{"compound": "PbSi5C6", "space_group": "P31m", "system": "(10-10) surface, 9.6 Å film", "method": "LDA", "remark": "doubtful: it includes the strain energy of another functional's geometry", "surface energy [J/m²]": 2.59}
{"compound": "monoclinic indium aluminum phosphide In₂AlP₃", "space_group": "Cc, monoclinic", "system": "(010) surface, 3.5 Å slab", "method": "PBEsol", "surface energy [J/m²]": 0.56}
{"compound": "Cs2PbSnBr5Cl", "space_group": "Amm2", "method": "PET-OMAD-S (machine-learned potential)", "formation energy [eV per atom]": -1.39}
{"compound": "AlB2-type NbB₂", "system": "neutral N interstitial (Nᵢ), niobium-rich, 24 atoms/cell", "method": "PET-OMAD-S (machine-learned potential)", "formation energy [eV]": 4.15}
{"compound": "orthorhombic Ge₂Si₅", "space_group": "Imm2, orthorhombic", "system": "neutral interstitial Si (Siᵢ), supercell size: 28 atoms", "method": "PBEsol", "largest shift of a host atom [Å]": 1.524}
{"compound": "ordered In₀.₅Ga₀.₅Se", "system": "neutral vacancy on the Se sublattice (VSe) (next to 3 Ga) in a sheet, with +2% equibiaxial in-plane strain applied to a 36-atom cell", "method": "PBEsol", "height between the outermost atoms [Å]": 5.242, "mean outward shift of the defect site's first shell of neighbours [Å]": -0.201, "largest shift of a host atom [Å]": 0.228}
{"compound": "VNbC2", "space_group": "R-3m", "system": "neutral O interstitial, 28-atom cell", "method": "PBE", "density of states within about 0.4 eV of the Fermi level [states/eV per atom]": 0.423}
{"compound": "fluorite-type CoSi₂", "space_group": "Fm3̄m, cubic", "system": "(111) surface, 18.4 Å slab", "method": "LDA", "work function [eV]": 5.25, "experiment": "CoSi2 (Fm-3m): work function 4.4 eV (approximate mid-value of reported values)"}
{"compound": "Pb4S2SeTe", "space_group": "P2/m", "method": "PBE", "lattice constant a [Å]": 7.601, "lattice constant b [Å]": 4.386, "lattice constant c [Å]": 7.602}
{"compound": "BiSbSe3", "space_group": "R3m", "method": "PBE+D3(BJ)", "remark": "without LO-TO splitting", "highest zone-center phonon frequency [cm⁻¹]": 194}
{"compound": "orthorhombic ordered Sn₀.₅Ge₀.₂₅Si₀.₂₅O₂", "space_group": "Cmmm, orthorhombic", "system": "neutral vacancy on the O sublattice (VO) (next to 1 Ge, 1 Si and 1 Sn), pure-element reservoirs, 24-atom supercell", "method": "PBEsol", "formation energy [eV]": 3.74}
{"compound": "scheelite-type HfGeO₄", "system": "(001) surface, 10.4 Å slab", "method": "HSE06@PBE", "ionization potential [eV]": 8.88}